At the LDA level, Pca21 Al:ZrO2 (12.5% Al on the cation sublattice, 3.12% compensating V_O on the O sublattice, dopants filling adjacent (001) cation planes in sequence) (unstressed Zr28Al4O62 supercell, single-domain, long axis labelled 1, positive 3 along the polarization relative to the fluorite parent phase) (remark: not checked against measurements; uncertain, as one strain is very soft) shows a piezoelectric charge coefficient (d33) of -2.3 pm/V, a piezoelectric charge coefficient (d31) of 0.3 pm/V, a piezoelectric charge coefficient (d32) of -3.4 pm/V, a piezoelectric charge coefficient (d15) of -1.3 pm/V and a piezoelectric charge coefficient (d24) of 20.5 pm/V. According to r2SCAN+rVV10, the band of the antisymmetric deformation of CH3 bonded to Ge (2 modes per cell) at the reacting site after the step SiH3CH3(g) → SiH3* + CH3* (at the two atoms of one dimer (bare Ge and bare Ge)) on otherwise H-passivated Si(001)-(2×1) surface (2.4 nm² per periodic cell) (remark: not checked against measurements; the product may have lower forms) has an infrared intensity per cell for polarization perpendicular to the surface of 0.8 km/mol. At the r2SCAN on HSE06 geometries level, a pair made of a substitutional Be atom and interstitial H (Be_C–H_i) in cubic diamond (C) (charge 0, spin 1/2, about Cs symmetry, nucleus: C with 3 C at 1.50 to 1.52 Å and 1 Be at 1.58 Å, 2.74 Å from the atom with the most spin, mean of 2 alike) (remark: probably depends on the cell's size) shows a net unpaired spin inside the atomic Voronoi polyhedron of 0.038 electrons. At the r2SCAN+rVV10 level, a Pca2_1 HfO2 (010) slab in vacuum (6 cation layers) (polar axis along c, 2 O replaced by NH on each surface per 26 Å² cell) (remark: not checked against measurements; the bare film is only metastable) shows an energy per O-to-NH exchange on the clean film by reaction with NH3 and loss of H2O (products minus reactants) of 0.892 eV. At the optB88-vdW//rev-vdW-DF2 level, SiH3CH3* scission to SiH2CH3* + H* over Ni-terminated δ-phase Ni2Si (100) (lattice axes b < a < c) carrying 7.6 preadsorbed CH3 per nm² (slab cell with a surface area of 1.05 nm²) (remark: the same calculation in rev-vdW-DF2 missed its lab check on clean surfaces' barriers; the layer rearranges into a higher form than its reference, and a lower one may exist; the search may have missed a lower arrangement of the layer; getting through the layer probably has a higher barrier; it binds differently on the clean surface) shows a transition-state destabilization relative to the clean surface, both energies referenced to the gas (positive = less stable) of 1.80 eV. At the LAK on r2SCAN geometries level, a Zn atom (neighbours O at 1.93, 2.00 and 2.11 Å; H at 1.59 Å; nearest metal Zn at 2.68 Å; 1.59 Å from the defect) at interstitial H (charge -1; as H on metal; nearest metals Zn at 1.6 Å, Zn at 1.9 Å, In at 2.2 Å, Zn at 3.0 Å and In at 3.4 Å) in amorphous In-Zn mixed oxide with a molar In-to-Zn ratio of 1:2 (remark: such values missed their lab check; a learned potential made the glass; usually not the lowest form at this charge; the sign means little, as η is near 1) shows a ⁶⁷Zn quadrupolar coupling constant C_Q of 25.2 MHz and an electric-field-gradient (EFG) asymmetry η of 0.94. At the r2SCAN + Landauer transport level, Mg at the (20-21)[1-210] symmetric tilt grain boundary in hcp Ru (substituting for Ru, 1.39 solute atoms per nm²) (remark: this method missed its lab check on pure metals' clean boundaries; may not be converged) shows a segregation-induced change in GB specific resistance of 0.1 fΩ m², a resistance–area product (RA) of 0.566 fΩ m², an average electron reflection coefficient of 46.0 % and a G/A (Landauer) of 0.8113 ×10¹⁵ S/m². At the optB88-vdW//rev-vdW-DF2 level, the reaction AlI2* + NiCl2* → AlClI2* + NiCl* on Al-terminated NiAl(100) (remark: the same calculation in rev-vdW-DF2 missed its lab check; an adsorbate has partly split) shows an activation energy relative to the separately adsorbed reactants of 0.45 eV.